Simulation summary

## wurtzite InP in P63mc
DFT-r2SCAN results
ε_∞ (r2SCAN): 9.27
expt.: InP (F-43m): electronic permittivity 9.6 (table mostly at 300 K)